DFT results

Task: estimate the r2SCAN result for a (100)-oriented surface of CaCo2P2 [P4/nmm, no. 129] (11.5 Å thick film).
Answer: work function 3.85 eV

Task: estimate the vdW-DF-cx result for Ga5AlSn [P4/mmm, no. 123].
Answer: density of states within about 0.4 eV of the Fermi level 0.394 states/eV per atom

Q: What does HSEsol+SOC give for Ca2Ag [I4/mcm, no. 140]?
A: The computed band gap is 0.00 eV.

Q: What does PBEsol give for a (010) film of Y2Ni2Sn (~11 Å thick, outermost Ni replaced by Au)?
A: The computed band gap is 0.00 eV.

Q: What does r2SCAN give for the neutral oxygen interstitial in Y6PtIn2 [P-62m, no. 189] (calculated in a cell of 27 atoms)?
A: The density of states within about 0.4 eV of the Fermi level is 1.068 states/eV per atom.

Q: What does PBEsol give for Hf substituting for Nb in Nb2Cu3Al [P63/mmc] (1 in 12) (remark: doubtful: two programs disagree under PBEsol)?
A: The net spin moment of the cell is 0.000 μB.

Q: What does r2SCAN give for SrPd2InSn [P4/nmm, no. 129]?
A: The lowest optical phonon at the zone centre (negative if imaginary) is 16.46 cm⁻¹.

Task: estimate the WC result for a neutral missing lanthanum atom (site 4 of 4) in CaLa9Y2 [P4/mmm, no. 123] (24-atom supercell, elemental reference states) (remark: doubtful: it includes the strain energy of another functional's geometry).
Answer: defect formation energy 2.26 eV

Q: What does r2SCAN give for the (11-20) surface of MgHg3Te4 [R3m] (4.6 Å film)?
A: The ionization energy is 5.41 eV.

Task: estimate the optPBE-vdW result for arsenic at the selenium position (next to 1 Cd and 3 Mg) in Mg2Cd3SSe4 [Imm2, no. 44] (1 of 12 replaced).
Answer: net spin moment of the cell 0.999 μB and largest spin moment on one atom 0.283 μB

Q: What does HSEsol give for LaNiCu2 [P-1]?
A: The computed band gap is 0.00 eV.

Q: What does rVV10 give for a neutral missing hafnium atom in HfPtSe2Te2 [P-3m1, no. 164] (24-atom supercell, elemental reference states)?
A: The defect formation energy is 3.60 eV.

Task: estimate the HSE12s result for a (100)-oriented surface of MnFe2Pt [I4/mmm, no. 139] (7.2 Å thick film) (remark: not the ground state).
Answer: computed band gap 0.00 eV

Q: What does TM give for arsenic at the nitrogen position (next to 2 Al and 2 Ga) in InGaAl2N4 [Amm2, no. 38] (1 of 32 replaced)?
A: The computed widest gap near the Fermi level is 1.479 eV and the computed gap between filled and empty levels is 1.479 eV.

Q: What does PBEsol give for a (11-20)-oriented surface of TaMo3C2N2 [P-6m2, no. 187] (4.3 Å thick film)?
A: The surface energy is 3.28 J/m2.

Task: estimate the v2-sregTM result for D022 VPd3 (remark: not the ground state).
Answer: density of states within about 0.2 eV of the Fermi level 0.759 states/eV per atom, mean Fermi velocity 3.229 10⁵ m/s, spin polarisation near the Fermi level 28.74 % and largest spin moment on one atom 0.604 μB